Calculated properties

[r²SCAN+U] MoTeO6 (P21): formation energy = -1.46 eV per atom
[rev-vdW-DF2] AlTe2(10-11) (P-3m1) (remark: perhaps lowered by a distortion): surface energy = 0.17 J/m²
[r²SCAN+U] V2RhScO8 (Pnnm): density = 4.21 g/cm³, energy above competing phases = 13 meV/atom
[r2SCAN meta-GGA] AsO (P3m1): formation energy = -1.01 eV per atom
[r²SCAN+U] Ni2Cs2C6O15 (R-3c): calculated band gap = 4.24 eV
[r2SCAN meta-GGA] ZnLiN(110) (F-43m): ionization potential = 3.57 eV
[r2SCAN meta-GGA] KHf2TiN4 (R3m): volume = 12.6 Å³ per atom
[r2SCAN meta-GGA] K2InCr2HfSe8 (C2/m): volume = 24.5 Å³ per atom
[r2SCAN meta-GGA] K6SeS2(101) (Immm): surface energy = 0.20 J/m²
[r2SCAN meta-GGA] Zr5Li2O2 (R3m): net magnetic moment = 0.00 μB per atom
[r²SCAN+rVV10] H6O12N4 (P-1): bulk modulus = 14 GPa
[PBE0] Al23GdGe6O48 (Pm) (remark: the magnetic order is undecided): net magnetic moment = 0.09 μB per atom
[r2SCAN meta-GGA] Al2Sc4O9 (P-3c1): density = 3.96 g/cm³, energy above competing phases = 80 meV/atom, cohesive energy = 6.84 eV/atom
[r2SCAN meta-GGA] Co10Ge3Si7 (Pmc21): formation energy = -0.32 eV per atom
[r2SCAN meta-GGA] IrTi2 (I4/mmm): net magnetic moment = 0.00 μB per atom
[r²SCAN, against HSE06's band edges] LaNaSe2 (C2/m), arsenic-on-selenium substitution (AsSe): defect's acceptor level, above the valence-band top = 0.47 eV, defect's deepest level, from the nearer band edge = 0.47 eV
[r²SCAN+rVV10] Rh2Ge3Te3(10-11) (R-3): work function = 4.74 eV
[r²SCAN+rVV10] Ga6InNi6Hf (R-3m): volume = 14.2 Å³ per atom
[HSE06+TS (on r²SCAN+rVV10's structures)] Si4B2O11 (C2/m), scheme: MBD-FI, parts: layers: exfoliation energy in HSE06+TS = 7.7 meV/Å²
[r²SCAN+D4] Bi3Sb2Br2F13 (Cc): calculated least direct gap = 4.22 eV, calculated band gap with spin-orbit coupling = 3.09 eV
[r2SCAN meta-GGA] ScWC2 (R-3m), (10-14) surface: work function = 3.75 eV
[r²SCAN+U] VSrSi2O6 (C2/c): calculated band gap = 2.63 eV
[the study of doping limits (r²SCAN+rVV10, against HSE06's band edges)] BeBaTe2 (I-42d): p-type doping limit above the valence-band top = -0.98 eV, n-type doping limit below the conduction-band bottom = 1.05 eV, higher doping limit = 1.05 eV
[r²SCAN+rVV10] AlFe2N3 (P3m1): largest atomic moment = 3.22 μB, magnetisation = 0.00 T, lead of parallel spins over the best other order = -480 meV per magnetic atom
[r²SCAN+rVV10] Mg3Te2Se (Cmc21): formation energy = -1.17 eV per atom
[r2SCAN meta-GGA] Y3CaSi8CN13 (P3): density = 3.98 g/cm³, energy above competing phases = 33 meV/atom, cohesive energy = 6.09 eV/atom
[r²SCAN+rVV10] CsY4TaO9 (P21/m): net magnetic moment = 0.00 μB per atom
[DFT (PBEsol)] NbRbO3 (Pm-3m): formation energy = -2.52 eV per atom
[r2SCAN meta-GGA] Cd2Hf3B4 (P-3m1): bulk modulus = 146 GPa
[HSEsol] KLi2NbS4 (I-42m): formation energy = -1.28 eV per atom
[HSE06 hybrid DFT] LaCdAsO (R-3m): calculated least direct gap = 1.74 eV, calculated band gap with spin-orbit coupling = 1.53 eV
[r2SCAN meta-GGA] MnCa2AsN (P4/mmm): bulk modulus = 78 GPa